Within r2SCAN, a Zn atom (neighbours O at 1.95, 2.04 and 2.05 Å; H at 1.61 Å; nearest metal Zn at 2.75 Å; 1.61 Å from the defect) at an O vacancy holding two H (charge 0; as two H on metals; the missing O was bonded to 3 Zn; nearest metals Zn at 1.6 Å, Zn at 2.1 Å, Zn at 2.3 Å, Zn at 3.1 Å and In at 3.7 Å) in amorphous InGaZnO4 (cooled at 270 K/ps) (remark: not checked against measurements; a learned potential made the glass; with the core hole its sign may differ) is found to have an initial-state Zn 1s binding-energy shift (relative to its element's mean in the defect-free film) of 0.29 eV and an initial-state Zn 1s binding-energy shift (relative to the same atom without the defect) of 0.35 eV.